1. Ca2SiO4 in Cm: r2SCAN electronic permittivity by r2SCAN 3.00
2. copper germanate in Pnma, orthorhombic: r2SCAN+U density 5.75 g/cm³, energy above competing phases 122 meV/atom [experimental value: CuGeO3 (Pmma): density 5.1 g/cm³ (300 K)]
3. SrSi6 in Cmcm, (100) surface: r2SCAN surface energy 0.84 J/m²
4. SrLuMgZr2N5 in R3m, rhombohedral: HSE06 calculated least direct gap 2.15 eV
5. SrFe2Si2 in I4/mmm, tetragonal, (105) face, non-spin-polarized: PBEsol surface energy 1.54 J/m²
6. Ca3LaNiTi2N6 in I4mm, u: 4.5, j: 0.93, double counting: fixed, bands: pbesol, kelvin: 600: PBEsol+DMFT at 600 K with U = 4.5 eV, J = 0.93 eV and a fixed double counting, paramagnetic paramagnet's gap by DMFT 0.0 eV, mass enhancement by DMFT 2.12, electronic heat capacity coefficient γ by DMFT, per formula unit 36.5 mJ/(mol K²), paramagnet's largest lasting local moment along one axis by DMFT 0.58 μB, largest instantaneous local moment along one axis by DMFT 1.14 μB
7. BiTiO3 in Ima2, orthorhombic: r2SCAN+U+rVV10 calculated band gap 0.00 eV
8. V3CrFe2 in P-3m1: r2SCAN shear modulus 88 GPa, Young's modulus 207 GPa